Simulation summary

| Compound | Symmetry | System | Functional | Remark | Isotropic ⁶⁹Ga hyperfine coupling a [MHz] | Axial ⁶⁹Ga hyperfine coupling b (A∥ = a + 2b) [MHz] |
|---|---|---|---|---|---|---|
| monoclinic Ga2O3 | - | C-on-O substitution next to a S-on-O substitution (C_O–S_O), charge +1, spin 1/2, on the O site with 3 Ga at a mean 1.91 Å and the O site with 3 Ga at a mean 1.91 Å, about C1 symmetry, nucleus: Ga with 5 O at 1.92 to 2.09 Å and 1 S at 2.35 Å, 3.32 Å from the atom with the most spin | DD-PBE0 on HSE06 geometries | this charge is never the stable one; the isotropic part lacks core polarization | 48.1 | 3.31 |
| wurtzite GaN | P63mc | Ca on Ga's site next to Zn on Ga's site, charge -1, spin 1/2, about Cs symmetry, nucleus: Ga with 4 N at 1.91 to 1.96 Å, 3.42 Å from the atom with the most spin, mean of 2 alike | DD-PBE0 on HSE06 geometries | the isotropic part lacks core polarization | -7.96 | 0.39 |